Crystal, Symmetry, System, Method, Result
damiaoite (PtIn2), -, "(1 1 0) surface, PtIn2-terminated, with PtIn2 beneath", DFT-r2SCAN, outer atoms move out from slab middle (Pt) -0.11 Å; outer atoms move out from slab middle (In) 0.06 Å
indium(I) tetrafluoroborate, No. 62, "(1 0 0) surface, terminated by F (out of BF), with B (out of BF) and 2 F beneath", DFT-r2SCAN, outer atoms move out from slab middle (F) -0.49 Å
C2H4LiO5P, P21/c, "(021) surface, ending in half a plane of H over LiO", r2SCAN+rVV10, outer atoms move out from slab middle (H) -0.18 Å
YCr2SiC, No. 63, "(1 1 2) surface, Cr-terminated, with Si beneath", DFT-r2SCAN, outer atoms move out from slab middle (Cr) -0.09 Å
Na5MnO4, No. 31, "(0 1 0) surface, terminated by 2 Na, with Na beneath", r2SCAN+U, outer atoms move out from slab middle (Na) -0.09 Å
Sn2GeF8, No. 12, "(1 0 0) surface, Sn-terminated, with 3 F beneath", r2SCAN+rVV10, outer atoms move out from slab middle (Sn) 0.04 Å
Bi2InCrO6, No. 14, "(1 0 -1) surface, O-terminated, with O beneath", r2SCAN+U, outer atoms move out from slab middle (O) -0.29 Å
YbRu3B2, No. 191, "(0001) surface, terminated by half a layer of YbB2, with 3 Ru beneath", DFT-r2SCAN, outer atoms move out from slab middle (Yb) 0.12 Å; outer atoms move out from slab middle (B) -0.24 Å
calcite-type scandium orthoborate, No. 167, "(10-17) surface, terminated by half a layer of ScO2, with BO beneath", DFT-r2SCAN, outer atoms move out from slab middle (Sc) -0.57 Å
Ga2AlSb3, No. 119, "(1 0 0) surface, Ga2AlSb3-terminated, with Ga2AlSb3 beneath", r2SCAN+rVV10, outer atoms move out from slab middle (Ga) -0.51 Å; outer atoms move out from slab middle (Al) -0.49 Å; outer atoms move out from slab middle (Sb) 0.27 Å
AgCr2S4, No. 227, "(1 1 1) surface, terminated by half a layer of Cr, with Ag beneath", DFT-r2SCAN, outer atoms move out from slab middle (Cr) -0.42 Å
KNb3O8, Cmcm, "(010) surface, ending in K over 2 O", DFT-r2SCAN, outer atoms move out from slab middle (K) -0.50 Å
C8H10BaN2O7, No. 15, "(1 1 -1) surface, terminated by H2O (out of CH4O2N), with CH, C (out of CO), O (out of CO), H, BaCO, CH2ON (out of CH4O2N) and CON beneath", r2SCAN+rVV10, outer atoms move out from slab middle (H) 0.16 Å; outer atoms move out from slab middle (O) -0.08 Å
Bi2InS4Cl, C2/m, "(20-3) surface, ending in S over half a plane of Cl, S and Bi", r2SCAN+rVV10, outer atoms move out from slab middle (S) 0.06 Å
V6O11, P-1, "(103) surface, ending in 2 O over 2 O and 2 O", DFT-r2SCAN, outer atoms move out from slab middle (O) -0.02 Å
gadolinium ditelluride, No. 129, "(1 0 0) surface, GdTe2-terminated, with GdTe2 beneath", r2SCAN+rVV10, outer atoms move out from slab middle (Gd) -0.39 Å
SrMg5P4, No. 164, "(10-10) surface, terminated by half a layer of Mg2P2, with half a layer of Mg2P2 and SrMg beneath", DFT-r2SCAN, outer atoms move out from slab middle (Mg) -0.42 Å; outer atoms move out from slab middle (P) -0.46 Å
CaPd2Ge2, I4/mmm, "(103) surface, ending in Pd over Ge", DFT-r2SCAN, outer atoms move out from slab middle (Pd) -0.36 Å
pyrite-type magnesium ditelluride, -, "(1 1 0) surface, Te-terminated, with Mg2Te2 beneath", r2SCAN+rVV10, outer atoms move out from slab middle (Te) 0.11 Å
Ba2Sn3O8, No. 12, "(3 1 -1) surface, O-terminated, with O and Sn beneath", DFT-r2SCAN, outer atoms move out from slab middle (O) -0.12 Å
YMgScSe4, No. 74, "(0 1 1) surface, terminated by half a layer of Y, with Mg beneath", r2SCAN+rVV10, outer atoms move out from slab middle (Y) -0.38 Å
antiperovskite Co3ZnC, -, "(1 1 1) surface, terminated by half a layer of C, with Co3Zn beneath", DFT-r2SCAN, outer atoms move out from slab middle (C) -0.10 Å
Ba3Ca2Si2N6, No. 15, "(1 1 -1) surface, terminated by half a layer of Ca, with N beneath", DFT-r2SCAN, outer atoms move out from slab middle (Ca) -0.19 Å
UH12C8O6, No. 2, "(0 1 1) surface, H-terminated, with C and 2 H beneath", r2SCAN+rVV10, outer atoms move out from slab middle (H) 0.00 Å